Calculated properties

| crystal | symmetry | system | method | cell volume per atom [Å3/atom] |
|---|---|---|---|---|
| Tl3SbF6 | R3, no. 146 | - | r2SCAN meta-GGA | 19.9 |
| Mn5Fe | Cm, no. 8 | (100)-plane biaxial strain: -1.6% | DFT (PBEsol) | 10.0 |
| Mg5STe4 | Imm2 | - | PET-OMat-S+D3(BJ) (machine-learned potential) | 30.5 |
| Au2In2Sb | P-3m1, no. 164 | (0001)-plane biaxial strain: +1% | r2SCAN meta-GGA | 24.2 |
| CdFeRh4Al2 | P4/mmm | - | DFT (PBEsol) | 13.8 |
| CdZnSe2 | P3m1, no. 156 | - | Stillinger-Weber (force field) | 25.1 |
| Zr3ReAl3Si2 | P-62m, no. 189 | +2% uniaxial strain parallel to [0001] | HSE06 hybrid DFT | 17.3 |
| VNi | Pmma, no. 51 | - | r2SCAN+rVV10 | 11.5 |
| Ti5Al11 | P4mm, no. 99 | +2.4% uniaxial strain parallel to [110] | MACE-MPA-0 (machine-learned potential) | 15.9 |
| ScZr2As | Cmcm, no. 63 | - | DFT (PBEsol) | 20.3 |
| CsAgAu2Se2 | C2/m, no. 12 | (001)-plane biaxial strain: +1.6% | r2SCAN meta-GGA | 32.2 |
| Sc2In2GaN5 | R3m, no. 160 | at 20 GPa | PET-OMat-S (machine-learned potential) | 10.8 |